Formula & Space group & Functional & Result \\
\hline
ZnGa2O4 spinel & - & DFT-r2SCAN & largest longitudinal-mode acousto-optic figure of merit 1.46 10⁻¹⁵ s³/kg; largest Brillouin scattering figure of merit n⁷p²/ρv 28.7 10⁻⁹ m² s/kg; orientation-averaged dn/dp -2.51 10⁻³ per GPa; largest stress-optical coefficient 3.16 per TPa \\
rhombohedral MgTiN2 & R-3m, no. 166 & r²SCAN+rVV10 & largest longitudinal-mode acousto-optic figure of merit 1.18 10⁻¹⁵ s³/kg; largest Brillouin scattering figure of merit n⁷p²/ρv 380 10⁻⁹ m² s/kg; orientation-averaged dn/dp -0.84 10⁻³ per GPa; largest stress-optical coefficient 6.37 per TPa \\
monoclinic CuAlTeSe & Cc, no. 9 & r²SCAN+rVV10 & largest longitudinal-mode acousto-optic figure of merit 10.20 10⁻¹⁵ s³/kg; largest Brillouin scattering figure of merit n⁷p²/ρv 176.9 10⁻⁹ m² s/kg; orientation-averaged dn/dp -1.44 10⁻³ per GPa; largest stress-optical coefficient 36.6 per TPa \\
strontium feldspar (SrAl2Si2O8) & - & r²SCAN+rVV10 & largest longitudinal-mode acousto-optic figure of merit 0.59 10⁻¹⁵ s³/kg; largest Brillouin scattering figure of merit n⁷p²/ρv 42.6 10⁻⁹ m² s/kg; orientation-averaged dn/dp 2.69 10⁻³ per GPa \\